Calculated properties

Compound & Case & Functional & Remark & Result \\
\hline
CH$_{2}$NH(a) → CH$_{2}$N(a) + H(a) on the Al-terminated (100) face of NiAl & - & harmonic transition-state theory on r2SCAN+rVV10//rev-vdW-DF2 & the same calculation in rev-vdW-DF2 missed its lab check on barriers & log10(k$_{f}$/s⁻¹) at 200 °C -5.9; log10(k$_{f}$/s⁻¹) at 300 °C -2.5; log10(k$_{f}$/s⁻¹) at 400 °C -0.1; lg(k$_{rev}$/s⁻¹) at 300 °C, site-normalised, unit coverages -0.2; base-10 logarithm of the reactive sticking coefficient at 300 °C 0.0 \\
dissociation of adsorbed HfNI$_{2}$ into adsorbed HfI$_{2}$ and N on Hf/N-terminated HfN(100) & - & harmonic transition-state theory on r2SCAN+rVV10//rev-vdW-DF2 & the same calculation in rev-vdW-DF2 missed its lab check on barriers & log10(k$_{f}$/s⁻¹) at 200 °C -20.4; log10(k$_{f}$/s⁻¹) at 300 °C -14.6; log10(k$_{f}$/s⁻¹) at 400 °C -10.6; lg(k$_{rev}$/s⁻¹) at 300 °C, site-normalised, unit coverages 7.0 \\
reaction Rh(MeCp)(chd)* → Rh(MeCp)* + chd* on Rh(111) precovered with 7.6 CO per nm² & 1.57 nm² cell, chd: 1,3-cyclohexadiene & harmonic transition-state theory on rev-vdW-DF2 & this method missed its lab check on clean surfaces' barriers; the barrier may be too high, as the path starts above the reactants' lowest state; may be too fast, as any rise to the separated fragments isn't counted & log10(k$_{f}$/s⁻¹) at 200 °C -0.5; log10(k$_{f}$/s⁻¹) at 300 °C 1.8; log10(k$_{f}$/s⁻¹) at 400 °C 3.3 \\
step from cyclo[CCCH$_{2}$CH$_{2}$CCCH$_{2}$CH]* and O* (initial state) to cyclo[CCCH$_{2}$CH$_{2}$CCCHCH]* and OH* (final state) on the Ir(100) facet & - & harmonic transition-state theory on r2SCAN+rVV10//rev-vdW-DF2 & the same calculation in rev-vdW-DF2 missed its lab check on barriers & log10 of the site-normalized forward rate constant in s⁻¹ at unit coverages, 200 °C 3.7; log10 of the site-normalized forward rate constant in s⁻¹ at unit coverages, 300 °C 5.4; log10 of the site-normalized forward rate constant in s⁻¹ at unit coverages, 400 °C 6.6; lg(k$_{rev}$/s⁻¹) at 300 °C, site-normalised, unit coverages 2.7 \\